[SevenNet-0 (machine-learned potential)] monoclinic Cr₈Al (C2/m) (remark: without LO-TO splitting): highest-frequency Γ mode without LO–TO splitting = 346 1/cm
[rVV10] monoclinic C₂H₄N₂S₂ (P2₁/c) (remark: without LO-TO splitting): highest-frequency Γ mode without LO–TO splitting = 3108 1/cm